Computed values

GeSc2Te4 (I-4m2), (100) surface, 5.8 Å film by PET-MAD-S 1.6 (machine-learned potential) → surface energy 0.19 J/m²
ordered In0.5Al0.5As0.5Sb0.5 (11-20) surface (No. 160), 8.6 Å thick by PBE+D3(BJ) (remark: doubtful: it includes the strain energy of another functional's geometry) → surface energy 0.55 J/m²